Crystal & Case & Theory & Remark & Result \\
\hline
SiO2 on Si(001) (model 3) & O atom (bonded to 2 Si at 1.63 to 1.65 Å with an angle of 129°; 1.6 Å from the defect's centre; 0.4 Å into the amorphous SiO2 from the interface) at a regular Si-Si bond with added 2 H (charge 0; 0.6 Å into the Si from the interface) in a stack & PBEsol ΔSCF on HSE06 geometries & atoms' shifts narrowly missed their lab check; one small model of the interface; atoms move off their sites; a lower structure may be missing & O 1s core-level shift relative to the same atom in the defect-free structure -0.02 eV; ΔE$_{B}$^initial(O 1s) vs. the same atom without the defect -0.15 eV; core-hole screening contribution to the O 1s shift with respect to the same atom in the absence of the defect 0.13 eV \\
a-SiO$_{2}$/a-InGaZnO$_{4}$ stack & O atom (bonded to 1 Ga at 1.89 Å, 2 Zn at 2.03 to 2.14 Å and 1 In at 2.10 Å; 2.7 Å into the amorphous InGaZnO4 from the interface) in a stack & r²SCAN ΔSCF on HSE06 geometries & atoms' shifts narrowly missed their lab check; one small model of the interface & O 1s binding energy shift relative to the average inside the amorphous InGaZnO$_{4}$ 0.92 eV \\
amorphous oxide with a metal composition of In:Ga:Zn = 1:3:2 & O atom (of a hydroxyl; neighbours Ga at 1.89 Å (which has 4 O), Zn at 2.10 Å (4 O); H at 0.970 Å; 0.97 Å from the defect) at interstitial H (charge +1; as a hydroxyl; nearest metals Ga at 2.3 Å, Zn at 2.4 Å, Ga at 3.3 Å, Zn at 3.3 Å and Zn at 3.4 Å) & LAK ΔSCF on r²SCAN geometries & a learned potential made the glass; without the cell's charged background, about 0.2 eV higher per unit of positive charge & O 1s core-level binding energy shift relative to the O average in the defect-free film 1.95 eV \\
Si(100)-(2×1), with one OH and one H on each dimer, and every OH on the same side of the row & O atom (in C2H4O; bonded to C, and to Si of the surface) of reacted MeCHO (inserted into a surface Si-Si bond), coverage 0.85 per nm² & r²SCAN ΔSCF on r²SCAN+rVV10 geometries & not checked against measurements; other products may be lower & core-level O 1s binding-energy shift (relative to O bonded to C in gaseous MeCHO) -2.34 eV; initial-state part of the O 1s shift (relative to O bonded to C in gaseous MeCHO) 0.30 eV; final-state (screening) part of the O 1s shift (relative to O bonded to C in gaseous MeCHO) -2.64 eV \\
La-incorporated HfO$_{2}$/SiO$_{2}$ on Si(001) & O atom (bonded to 1 Si at 1.61 Å and 1 Hf at 1.96 Å with an angle of 133°; 1.3 Å into the amorphous SiO2 from the SiO2/HfO2 interface nearest the channel's lower face) in a stack & PBEsol ΔSCF on HSE06 geometries & atoms' shifts narrowly missed their lab check; one small model of the interface & O 1s binding energy minus its mean inside the amorphous SiO$_{2}$ on the top side of the channel -1.07 eV; O 1s core-level shift in the initial-state approximation, relative to the average for atoms inside the amorphous SiO$_{2}$ covering the top face of the channel -0.55 eV; final-state contribution to the O 1s core-level shift relative to the mean line inside the amorphous SiO$_{2}$ on the upper face of the channel -0.52 eV \\
anatase titanium dioxide & complex formed by an aluminum dopant on a titanium site and hydrogen at an interstitial site, charge 0, atom: O with 2 Ti at 1.90 to 1.91 Å and 1 Al at 1.91 Å, 1.9 Å from the defect & r²SCAN ΔSCF & such values missed their lab check & O 1s core-level binding energy shift from the defect-free crystal -0.07 eV; O 1s initial-state CLS vs. defect-free bulk -0.32 eV; ΔE$_{B}$(O 1s) due to final-state effects (vs. the pristine host) 0.25 eV \\
amorphous InGaZnO4 of low density (5.24 g/cm³) & O atom (of a hydroxyl; neighbours Zn at 1.95 Å (which has 4 O), Zn at 2.07 Å (4 O), In at 2.35 Å (6 O); H at 0.969 Å; 0.97 Å from the defect) at interstitial H (charge +1; as a hydroxyl; nearest metals Zn at 2.4 Å, Zn at 2.5 Å, In at 2.7 Å, Ga at 3.5 Å and In at 3.6 Å) & HSE06 ΔSCF on r²SCAN geometries & a learned potential made the glass; without the cell's charged background, about 0.2 eV higher per unit of positive charge & O 1s core-level binding energy shift relative to the O average in the defect-free film 2.07 eV \\
hydroxylated monoclinic HfO$_{2}$($\bar{1}$11) surface (2.3 terminal OH/nm², 2.3 bridging OH/nm²) & O atom (bonded to Mo, and to Hf of the surface) of intact adsorbed MoO2Cl2, coverage 0.76 per nm² & HSE06 ΔSCF on r²SCAN+rVV10 geometries & not checked against measurements & ΔBE(O 1s) vs. O bonded to Mo in MoO$_{2}$Cl$_{2}$(g) -2.48 eV \\